[transition-state theory on optB88-vdW//r2SCAN+rVV10] clean Mo(110), reaction MoF6 → MoF5* + F* at a full inhibitor layer of butanal (bound by butanal → C4H7O* + ½ H2; 5.9 per nm²), 1.54 nm² periodic slab, gas held at 10 Pa (remark: not checked against measurements; each molecule is taken to wait as the bound ion; from a constrained structure, not a true saddle; the inhibitors move aside, over an unknown barrier; the top may be a constrained point on the way into the layer; with estimated vibrations): common logarithm of the rate coefficient for the reverse process (per second) at 400 °C = 5.3